DFT results

According to PET-OMat-S (machine-learned potential), a neutral arsenic-on-aluminum antisite defect (next to 1 As and 3 P) in Al3Ga4P3As4 [Cm, no. 8] (28-atom cell, from the pure elements) has a defect formation energy of 2.5 eV. At the PET-OMat-S (machine-learned potential) level, lead substituting for rhodium in L12 Rh3Ta (1 in 24) shows a substitution energy of 2.1 eV. According to HSE06, the Ga3AuRh(110) surface [C2/m, no. 12] (8.7 Å film) has a density of states within about 0.2 eV of the Fermi level of 0.264 states/eV per atom. According to PBEsol, a neutral Pd vacancy (next to 6 Cu and 6 Pd) in Pd7Cu2 [P-31m] (27-atom cell) has a density of states within about 0.4 eV of the Fermi level of 1.265 states/eV per atom. According to MACE-MPA-0 (machine-learned potential), the zircon-type thulium orthovanadate(100) surface (3.5 Å film) has a surface energy of 0.7 J/m². At the PBEsol level, the (11-20) surface of Hf4AuSnN2 [P-6m2] (4.8 Å film) shows a surface energy of 1.9 J/m². At the PBEsol level, the neutral niobium self-interstitial in InNbHfC [P-3m1, no. 164] (32-atom cell, from the pure elements) shows a defect formation energy of 5.4 eV. At the r²SCAN+rVV10 level, TaWS3Te [P1] shows a lattice constant a of 3.274 Å, a lattice constant b of 5.760 Å and a lattice constant c of 13.65 Å. At the r²SCAN level, GaCu3Ti2 [P2/m, no. 10] shows a density of states within about 0.4 eV of the Fermi level of 0.682 states/eV per atom, a spin polarisation near the Fermi level of 8.41 % and a largest spin moment on one atom of 0.926 μB. According to BLYP, Al18Ni3Ti2Ta [C2, no. 5] has a density of states within about 0.4 eV of the Fermi level of 0.389 states/eV per atom. According to HSE06, the neutral chlorine self-interstitial in PdRb2F2Cl2 [Cmmm, no. 65] (28-atom cell) has a theoretical gap between filled and empty levels of 1.348 eV, a net spin moment of the cell of 1 μB and a largest spin moment on one atom of 0.290 μB. At the SG4 level, PdV7 [I4/mmm, no. 139] shows a density of states within about 0.4 eV of the Fermi level of 1.072 states/eV per atom. At the PBEsol level, the neutral scandium self-interstitial in Sn3Pt2Sc3 [P31m, no. 157] (24-atom cell, from the pure elements) shows a defect formation energy of 1.1 eV. According to r²SCAN+SOC, Pb substituting for As in Pd7CuAs2 [I4/mmm] (1 in 6) has a density of states within about 0.4 eV of the Fermi level of 0.458 states/eV per atom. At the PBEsol level, Co3Pd3HfGe4 [Pm] shows a volume of 14 Å³ per atom. According to HSE06, BaCaIrGa [R3m] (remark: doubtful: it includes the strain energy of another functional's geometry) has an energy of formation of -0.5 eV per atom. According to PBEsol, zinc substituting for cobalt in Heusler GaMnCo2 [Fm-3m, no. 225] (1 in 16) has a substitution energy of 0.9 eV. At the r²SCAN level, a neutral missing selenium atom in SnCdCu2S3Se [Cm, no. 8] (32-atom cell) shows a theoretical widest gap near the Fermi level of 0.442 eV and a theoretical gap between filled and empty levels of 0.442 eV. According to MACE-MPA-0 (machine-learned potential), a neutral missing gallium atom in Ga3PtZr2 [P63/mmc, no. 194] (36-atom cell, from the pure elements) has a defect formation energy of 1.6 eV. According to PBEsol, a neutral missing selenium atom in Ni3VSe4 [P-43m, no. 215] (32-atom cell) has a density of states within about 0.4 eV of the Fermi level of 0.780 states/eV per atom. At the TASK level, the SnAuLa(110) surface [F-43m, no. 216] (9.7 Å film) shows an ionization potential of 3.0 eV. At the HSE06 level, the (100) surface of Ca2CuFeO3Se [P4/nmm] (3.8 Å film) (remark: doubtful: it includes the strain energy of another functional's geometry) shows a surface energy of 0.7 J/m². At the PBEsol+DMFT level, FeRuP2 [Pmc21, no. 26] shows a largest lasting moment of a d shell in the paramagnet of 0.214 μB and a largest instantaneous moment of a d shell of 1.618 μB. According to PBEsol, Cd2Si2SbPAs2 [C2] has an energy of formation of -0.1 eV per atom. According to LDA, Cu2MgO3 [Pmmn, no. 59] has a density of states within about 0.4 eV of the Fermi level of 0.353 states/eV per atom. According to AM05, PbPd3 [R-3m, no. 166] has a density of states within about 0.4 eV of the Fermi level of 0.457 states/eV per atom. At the PBEsol level, CuNiSc [I4mm, no. 107] (remark: without LO-TO splitting) shows a top optical phonon of 266 cm⁻¹. According to r²SCAN, the AlSc4Mg3(110) surface [P4/mmm, no. 123] (4.9 Å film) has a mean distance to the nearest neighbour of 2.967 Å, a distance between the film's outermost nuclei of 3.652 Å and a shortest distance between two atoms of 2.919 Å. At the HSE06 level, the CmPd3(111) surface [Pm-3m, no. 221] (9.4 Å film) (remark: not the ground state) shows a density of states within about 0.2 eV of the Fermi level of 0.198 states/eV per atom, a spin polarisation near the Fermi level of 15.47 % and a largest spin moment on one atom of 6.831 μB. According to SOGGA, a neutral Ni-on-Si antisite (next to 8 Co and 2 Ni) in Co3NiSi2 [Pmn21] (24-atom cell) has a density of states within about 0.4 eV of the Fermi level of 0.968 states/eV per atom, a spin polarisation near the Fermi level of -30.21 %, a net spin moment of the cell of 8.916 μB and a largest spin moment on one atom of 0.869 μB. According to r²SCAN, the In7Ir2Ca(100) surface [I4/mmm, no. 139] (6.8 Å film) has a mean distance to the nearest neighbour of 2.814 Å, a distance between the film's outermost nuclei of 5.173 Å and a shortest distance between two atoms of 2.618 Å. At the r²SCAN level, the NiCo3Ru2(11-20) surface [P3m1, no. 156] (3.9 Å film) (remark: doubtful: it includes the strain energy of another functional's geometry) shows a surface energy of 2.7 J/m².